Simulation summary

third transition state in the aqueous cleavage of the Si-Ge bond of Si(OSiH3)3-GeH3 (a cluster model of SiGe under its native oxide) by F⁻, 3 further explicit waters, etchant at 1 mol/L, associative path; at this point: Si-O forms by B3LYP-D4/C-PCM -> d(Si–Ge) for the bond to the leaving group 4.498 Å, imaginary-mode frequency νi (magnitude) 127 1/cm, forming Si–O bond distance 2.345 Å, angle between the incoming and leaving groups at the reaction center 65 deg
second intermediate in the aqueous cleavage of the Si-Ge bond of Si(OH)3-GeH3 (a cluster model of SiGe) by water, 3 further explicit waters, in pure water, associative path; at this point: with the bond broken and a new group on the center by B3LYP-D4/C-PCM -> d(Si–Ge) for the bond to the leaving group 4.192 Å
second intermediate in the aqueous oxidation of the Si-Ge bond of SiH(GeH3)(OH)-GeH3 (a cluster model of SiGe) by peracetic acid, 3 further explicit waters, etchant at 1 mol/L, multistep oxidation; at this point: adduct by B3LYP-D4/C-PCM -> d(Si–Ge) for the bond to the leaving group 2.387 Å
the second transition state in the aqueous oxidation of the Si-Ge bond of SiH-Ge at a corner of a ten-atom cage cut from silicon and capped with H, as on a (111) face, with Si elsewhere (a cluster model of SiGe) by H2O2, 3 further explicit waters, etchant at 1 mol/L, multistep oxidation; at this point: Ge-O forms, Si-Ge breaks, O-O breaks and H transfer by B3LYP-D4/C-PCM -> d(Si–Ge) for the bond to the leaving group 2.521 Å, imaginary-mode frequency νi (magnitude) 521 1/cm
second transition state in the aqueous oxidation of the Si-Ge bond of SiF3-GeH3 (a cluster model of SiGe) by peracetic acid, 3 further explicit waters, etchant at 1 mol/L, multistep oxidation; at this point: Ge-O forms, Si-Ge breaks, O-O breaks and H transfer by B3LYP-D4/C-PCM -> d(Si–Ge) for the bond to the leaving group 2.481 Å, imaginary-mode frequency νi (magnitude) 456 1/cm
initial intermediate in aqueous-phase Si–Ge bond breaking by HF2⁻ in the Si(GeH3)F2–GeH3 cluster model of SiGe, 3 further explicit waters, etchant at 1 mol/L, associative path; at this point: adduct by B3LYP-D4/C-PCM -> d(Si–Ge) for the bond to the leaving group 2.400 Å